Q: What does r2SCAN+rVV10 give for the etch step (*Si)(*SiH)2SiH + Br(g) → (*Si)(*SiH)2Si• + HBr(g) (Br• taking H) on Si(110):H (1 H per top Si) (simulation box with 1.25 nm² in-plane area)?
A: The outward dipole difference per cell, μ_final − μ_initial, between the surfaces after and before the step, with any gaseous product desorbed is -0.01 e Å.